First-principles data

Crystal	Space group	System	Functional	Bulk modulus K [GPa]
cubic Na2LiGaF6	#225	-	PET-MAD-S 1.6 (machine-learned potential)	63
tetragonal Rb2InAuH6	#139	-	PET-MAD-S 1.6 (machine-learned potential)	31
cubic ScCd2Zn	#225	same cell size and shape as ScAu2Zn	r²SCAN	115
tetragonal Ti2Fe2Rh2GaAl	#115	-	PET-OMat-S (machine-learned potential)	188